crystal, space group, case, method, energy relative to the unstrained cell [meV/atom], "mean in-plane stress, positive in tension [GPa]"
FeRh4AuGa2, P4/mmm, +3% (001) biaxial strain, LDA, 4.325, 0.728
InTa3Bi5, P6/mmm, -2% biaxial strain in the (10-10) plane, CHGNet 0.3.0 (machine-learned potential), 3.199, -0.904